Formula	Symmetry	Case	Theory	Remark	m$_e$* [m_e]
Rb2BaCd2Se4	C2/m	-	vdW-DF-cx	-	0.22
ordered LiBa$_{0.5}$Sr$_{0.25}$Ca$_{0.25}$P	#12	uniaxial strain ∥ [100]: +1.5%, transverse dimensions constant	PBEsol	doubtful	0.45
C$_{11}$H$_7$N	#4	+1.5% (001) biaxial strain	r²SCAN+D4	doubtful: the cell isn't fully relaxed	3.30
Cd2ZnSSe2	Cmc21	-1.2% uniaxial strain along [100]	r2SCAN	-	0.13
rhombohedral aluminium carbide	-	-	PBEsol	-	0.34
AtBr$_2$Cl	#36	-	optB86b-vdW	-	0.83
ordered WS$_{1.5}$Te$_{0.5}$	-	freestanding sheet	LDA	doubtful	0.48
ordered Mg$_{0.75}$Zn$_{0.25}$Se$_{0.25}$Te$_{0.75}$	#156	-	LDA	-	0.13
MgY$_2$SiN$_4$	#121	-	TASK	-	0.69
C2H7N3S2	P-1	at 3 GPa	rVV10	doubtful: the cell may not be fully relaxed	1.70
Sc2Sn2O7	C2/m	-	PBEsol	-	0.47
β-aluminium titanate	#63	-1% strain applied along the [001] axis	r2SCAN	-	2.66
Bi2WO6	Aea2	-2% biaxial strain in the (100) plane	HSE06	doubtful	1.68
ordered In$_{0.5}$Ga$_{0.5}$N	#164	-	PBEsol	-	0.08
BAlN$_2$	#29	-	TPSS	-	0.68
C6H9N5Pd	P-1	-	HSE06+D3(BJ)	-	4.65
K$_2$PbMnV$_2$O$_8$	#164	-	PBEsol	doubtful	2.19
C$_7$H$_8$As$_2$O$_2$	#9	-	rVV10	-	0.84
Föppl-structure dilithium peroxide	-	-1.5% strain applied along the [1-100] axis	AM05	-	0.89
YAgSSe	#4	-	r2SCAN	-	0.43
carbon dioxide phase III	-	under an applied pressure of 4 GPa	rVV10	-	1.29
ordered PbZnS$_{1.5}$Te$_{0.5}$	#38	in the unit cell of Pb$_2$Cd$_2$S$_3$Te	GLLB-SC	-	0.42
ordered SnTe$_{0.25}$S$_{1.75}$	#156	+3% (0001) biaxial strain	r²SCAN+D3(BJ)	-	0.47
potassium gold(III) chloride	#14	+0.8% strain applied along the [010] axis	r2SCAN	-	0.93